Simulation summary

* CsTlTi4V6O24 (space group R-3), temperature: 300: Boltzmann equation in r2SCAN average κ_L at room temperature (BTE, r2SCAN) 1.26 W m⁻¹ K⁻¹, smallest principal value of the lattice thermal conductivity tensor at room temperature from the Boltzmann transport equation with r²SCAN 1.23 W m⁻¹ K⁻¹, κ_L,max/κ_L,min at room temperature (r2SCAN, BTE) 1.05, average relative linewidth ⟨Γ/ω⟩ at room temperature from the r2SCAN phonon Boltzmann equation 6.53 %, off-diagonal fraction κ_OD/κ_L at room temperature (BTE, r2SCAN) 69.60 %
* Mg6Se7 (space group P-3m1), temperature: 300: Boltzmann equation in r2SCAN+rVV10 average κ_L at room temperature (BTE, r2SCAN) 2.12 W m⁻¹ K⁻¹, minimum over directions of the lattice thermal conductivity (LTC) at room temperature using r²SCAN with a dispersion correction 1.68 W m⁻¹ K⁻¹, r2SCAN+rVV10 anisotropy ratio (max/min) of the lattice thermal conductivity at room temperature 1.4, mean relative phonon linewidth at room temperature (dispersion-corrected r2SCAN) 4.5 %, off-diagonal fraction κ_OD/κ_L at room temperature (BTE, r2SCAN) 16.33 %
* PbPt2S3 (space group P41212), temperature: 300: Boltzmann equation in r2SCAN average κ_L at room temperature (BTE, r2SCAN) 2.47 W m⁻¹ K⁻¹, smallest principal value of the lattice thermal conductivity tensor at room temperature from the Boltzmann transport equation with r²SCAN 1.79 W m⁻¹ K⁻¹, κ_L,max/κ_L,min at room temperature (r2SCAN, BTE) 1.57, mean relative phonon linewidth at room temperature (r2SCAN) 1.0 %
* BeSiS3 (space group C2221), temperature: 300: Boltzmann equation in r2SCAN average κ_L at room temperature (BTE, r2SCAN) 23.43 W m⁻¹ K⁻¹, lattice thermal conductivity along the least conductive direction at room temperature (r2SCAN) 16.4 W m⁻¹ K⁻¹, κ_L,max/κ_L,min at room temperature (r2SCAN, BTE) 1.67, average relative linewidth ⟨Γ/ω⟩ at room temperature from the r2SCAN phonon Boltzmann equation 0.49 %, off-diagonal fraction κ_OD/κ_L at room temperature (BTE, r2SCAN) 0.51 %
* ordered W0.5Mo0.5S2 (space group P-3m1), temperature: 300: Boltzmann equation in r2SCAN+rVV10 average κ_L at room temperature (BTE, r2SCAN) 107.75 W m⁻¹ K⁻¹, mean relative phonon linewidth at room temperature (dispersion-corrected r2SCAN) 0.2 %, off-diagonal fraction κ_OD/κ_L at room temperature (BTE, r2SCAN) 0.16 %
* CsRbCdSiSe4 (space group Pca21), temperature: 300: Boltzmann equation in r2SCAN+rVV10 average κ_L at room temperature (BTE, r2SCAN) 0.33 W m⁻¹ K⁻¹, mean relative phonon linewidth at room temperature (dispersion-corrected r2SCAN) 6.0 %, relative coherence contribution to the lattice thermal conductivity at room temperature (dispersion-corrected r2SCAN) 60 %
* alpha-NaAlO2 (space group R-3m), temperature: 300, grain: 20: Boltzmann equation in r2SCAN average κ_L at room temperature (BTE, r2SCAN) 22.98 W m⁻¹ K⁻¹, smallest principal value of the lattice thermal conductivity tensor at room temperature from the Boltzmann transport equation with r²SCAN 13.26 W m⁻¹ K⁻¹, κ_L,max/κ_L,min at room temperature (r2SCAN, BTE) 2.10, average relative linewidth ⟨Γ/ω⟩ at room temperature from the r2SCAN phonon Boltzmann equation 1.06 %, off-diagonal fraction κ_OD/κ_L at room temperature (BTE, r2SCAN) 1.03 %, r2SCAN orientationally averaged lattice thermal conductivity κ_lat for 20 nm grains at room temperature 11.7 W m⁻¹ K⁻¹
* NbTcS4 (space group Pmma), temperature: 300: Boltzmann equation in r2SCAN+rVV10 (remark: relaxed again to a volume 8% larger than its try's) average κ_L at room temperature (BTE, r2SCAN) 48.84 W m⁻¹ K⁻¹, minimum over directions of the lattice thermal conductivity (LTC) at room temperature using r²SCAN with a dispersion correction 3.35 W m⁻¹ K⁻¹, κ_L,max/κ_L,min at room temperature (r2SCAN, BTE) 22.40, mean relative phonon linewidth at room temperature (dispersion-corrected r2SCAN) 0.2 %, off-diagonal fraction κ_OD/κ_L at room temperature (BTE, r2SCAN) 0.14 %
* Cu2MgGeTe4 (space group I-42m), temperature: 300: Boltzmann equation in r2SCAN average κ_L at room temperature (BTE, r2SCAN) 6.38 W m⁻¹ K⁻¹, smallest principal value of the lattice thermal conductivity tensor at room temperature from the Boltzmann transport equation with r²SCAN 5.53 W m⁻¹ K⁻¹, κ_L,max/κ_L,min at room temperature (r2SCAN, BTE) 1.23, average relative linewidth ⟨Γ/ω⟩ at room temperature from the r2SCAN phonon Boltzmann equation 1.37 %, off-diagonal fraction κ_OD/κ_L at room temperature (BTE, r2SCAN) 1.29 %
* RbRaYWO6 (space group F-43m), temperature: 300: Boltzmann equation in r2SCAN average κ_L at room temperature (BTE, r2SCAN) 5.02 W m⁻¹ K⁻¹, smallest principal value of the lattice thermal conductivity tensor at room temperature from the Boltzmann transport equation with r²SCAN 5.02 W m⁻¹ K⁻¹, κ_L,max/κ_L,min at room temperature (r2SCAN, BTE) 1.00, average relative linewidth ⟨Γ/ω⟩ at room temperature from the r2SCAN phonon Boltzmann equation 1.75 %, off-diagonal fraction κ_OD/κ_L at room temperature (BTE, r2SCAN) 4.31 %
* CuAsTeSe (space group P21/c), temperature: 300: Boltzmann equation in r2SCAN+rVV10 average κ_L at room temperature (BTE, r2SCAN) 2.78 W m⁻¹ K⁻¹, smallest principal value of the lattice thermal conductivity tensor at room temperature from the Boltzmann transport equation with r²SCAN 0.90 W m⁻¹ K⁻¹, κ_L,max/κ_L,min at room temperature (r2SCAN, BTE) 4.26, average relative linewidth ⟨Γ/ω⟩ at room temperature from the r2SCAN phonon Boltzmann equation 1.80 %, off-diagonal fraction κ_OD/κ_L at room temperature (BTE, r2SCAN) 4.27 %
* Te5S (space group C2), temperature: 300: Boltzmann equation in r2SCAN+rVV10 average κ_L at room temperature (BTE, r2SCAN) 1.33 W m⁻¹ K⁻¹, smallest principal value of the lattice thermal conductivity tensor at room temperature from the Boltzmann transport equation with r²SCAN 0.83 W m⁻¹ K⁻¹, κ_L,max/κ_L,min at room temperature (r2SCAN, BTE) 2.26, average relative linewidth ⟨Γ/ω⟩ at room temperature from the r2SCAN phonon Boltzmann equation 2.35 %, off-diagonal fraction κ_OD/κ_L at room temperature (BTE, r2SCAN) 4.69 %